## zincite (zinc(II) oxide), Cu replacing Zn, charge 0, spin 1/2, about Cs symmetry, nucleus: Zn with 4 O at 1.97 to 1.98 Å, 3.22 Å from the atom with the most spin, mean of 2 alike
PBEsol on HSE06 geometries results
remark: not a gapped ground state in this method; its structure isn't quite that of the measured centre
⁶⁷Zn quadrupolar coupling constant CQ: 2.38 MHz
local spin population from Voronoi analysis: 0.006 electrons

## fluorinated β-Ga2O3(010), with 11.6 F per nm², ligand transfer F* + GaCl3 → Cl* + GaFCl2, which hands Cl to a top Ga atom (originally bonded to 3 F and 2 O), 1.37 nm² cell
r²SCAN+rVV10 results
remark: the ligand ends on another atom; the surface is metastable, as it has a lower form
change in zero-point energy from the separated reactants to the separated products: 0.00 eV

## amorphous Ga-Zn oxide (Ga:Zn = 1:1), Ga atom (neighbours O at 1.83, 1.83, 1.90 and 1.90 Å; nearest metal Zn at 3.07 Å; 7.18 Å from the defect) at an O vacancy holding one H (charge 0; as H on metal; the missing O was bonded to 1 Ga and 3 Zn; nearest metals Zn at 2.0 Å, Zn at 2.0 Å, Ga at 2.0 Å, Zn at 2.1 Å and Zn at 3.6 Å)
HSE06 on r²SCAN geometries results
remark: not checked against measurements; a learned potential made the glass; this method's Ga and In couplings were 30 to 70% too small in two measured radicals; the isotropic part lacks core polarization; this form is never the stable one in HSE06
a_iso for ⁶⁹Ga: 87.0 MHz
smallest-magnitude ⁶⁹Ga A-tensor principal value: 83.0 MHz
gallium-69 principal hyperfine parameter A of intermediate magnitude: 83.0 MHz
principal ⁶⁹Ga HFCC (largest in magnitude): 95.0 MHz

## cation-codoped polar orthorhombic ZrO2 containing Sc (12.5% of cation sites) and Ta (12.5% of cation sites), fully relaxed, one Zr24Sc4Ta4O64 SQS, lowest unconstrained polarization switching pathway found for 32 f.u.
r2SCAN meta-GGA results
remark: not checked against measurements; the saddle is unconfirmed
polarization switching barrier: 41.5 meV per formula unit

## gaseous Si(allyl)F3⁺, doublet, cation of: (allyl)trifluorosilane
ωB97X-D3(BJ) results
shortest Si–C bond length (central atom to ligand): 1.942 angstrom
longest Si(center)–C(ligand) distance: 3.499 angstrom
central atom–ligand distance d(Si–F): 1.561 angstrom
smallest F–Si–F bond angle: 111 °
largest F–Si–F bond angle: 113 °
smallest F-Si-allyl angle: 85 degrees

## Lu-doped wurtzite Al0.75Sc0.25N with Lu on 12.5% of cation sites, fully relaxed Al30Sc12Lu6N48 supercell, one special quasi-random structure
r²SCAN+rVV10 results
density ρ: 4.479 g/cm3
effective polar phonon frequency perpendicular to c: 594 cm⁻¹
effective polar phonon frequency along the c axis: 463 cm⁻¹

## diamond cubic elemental silicon (space group Fd-3m), substitutional C atom neighboring a H interstitial, charge 0, spin 1/2, about C3v symmetry, nucleus: Si with 4 Si at 2.35 to 2.36 Å, 5.68 Å from the atom with the most spin, mean of 3 alike
r²SCAN on HSE06 geometries results
remark: the isotropic part lacks core polarization
²⁹Si Fermi contact term: -25.5 MHz
A_dip(²⁹Si) (A∥ = A_iso + 2A_dip): -2.36 MHz

## 4H-SiC (P63mc) with Te on 2.08% of the Si sites (1.0×10²¹ cm⁻³), periodic array of neutral dopants, site beside 4 C (hexagonal), at the undoped r2SCAN lattice, site symmetry 3m, no spin-orbit coupling
TASK on r²SCAN geometries results
remark: not checked against measurements; another form is close in energy, and other methods may prefer it; one dopant per cell can't show mixed charge states
number of itinerant carriers in the host bands per dopant: 0.00